Computed values

1. orthorhombic GaAl2B2N5 (Imm2, orthorhombic), (010) surface plane, thickness t = 14.3 Å: HSE06 hybrid DFT mean distance to the nearest neighbour 1.669 Å, distance between the film's outermost nuclei 12.47 Å, shortest distance between two atoms 1.542 Å
2. monoclinic Ta2NiGe (P2_1/m, monoclinic), (100) surface plane, thickness t = 9.6 Å: r2SCAN meta-GGA mean distance to the nearest neighbour 2.478 Å, distance between the film's outermost nuclei 7.136 Å, shortest distance between two atoms 2.393 Å
3. trigonal Cs3F2Cl (P-3m1, trigonal), (10-10) surface plane, thickness t = 11.4 Å: HSE06 hybrid DFT mean distance to the nearest neighbour 2.867 Å, distance between the film's outermost nuclei 10.07 Å, shortest distance between two atoms 2.707 Å
4. YScIr (P-62m), (10-10) surface, 12.2 Å film: r2SCAN meta-GGA mean distance to the nearest neighbour 2.722 Å, distance between the film's outermost nuclei 11.07 Å, shortest distance between two atoms 2.480 Å
5. Mg4Pd3Au (R-3m), (11-20) surface, 11.2 Å film: r2SCAN meta-GGA mean distance to the nearest neighbour 2.693 Å, distance between the film's outermost nuclei 9.216 Å, shortest distance between two atoms 2.616 Å
6. orthorhombic Au3In2Bi (Cmcm, orthorhombic), (010) surface plane, thickness t = 3.8 Å: DFT (PBEsol) mean distance to the nearest neighbour 2.727 Å, distance between the film's outermost nuclei 2.310 Å, shortest distance between two atoms 2.707 Å
7. InGa4Bi (P6/mmm), (11-20) surface, 9.5 Å film: DFT (PBEsol) mean distance to the nearest neighbour 2.849 Å, distance between the film's outermost nuclei 7.435 Å, shortest distance between two atoms 2.691 Å
8. tetragonal Cu3In (I4/mmm, tetragonal), (100) surface plane, thickness t = 5.7 Å: r2SCAN meta-GGA mean distance to the nearest neighbour 2.592 Å, distance between the film's outermost nuclei 4.302 Å, shortest distance between two atoms 2.501 Å
9. KIrSe2 (R-3m), (11-20) surface, 7.7 Å film: r2SCAN meta-GGA mean distance to the nearest neighbour 2.629 Å, distance between the film's outermost nuclei 6.843 Å, shortest distance between two atoms 2.382 Å
10. tetragonal Ti2PtSi2 (P4/mbm, tetragonal), (100) surface plane, thickness t = 15.4 Å: r2SCAN meta-GGA mean distance to the nearest neighbour 2.457 Å, distance between the film's outermost nuclei 14.36 Å, shortest distance between two atoms 2.311 Å
11. orthorhombic ordered Mg0.5Zn0.5S (Pnma, orthorhombic), (001) surface plane, thickness t = 20.6 Å: HSE06 hybrid DFT mean distance to the nearest neighbour 2.351 Å, distance between the film's outermost nuclei 18.95 Å, shortest distance between two atoms 2.301 Å
12. monoclinic Nb2Al3 (C2/m, monoclinic), (001) surface plane, thickness t = 14.3 Å: r2SCAN meta-GGA mean distance to the nearest neighbour 2.691 Å, distance between the film's outermost nuclei 12.85 Å, shortest distance between two atoms 2.590 Å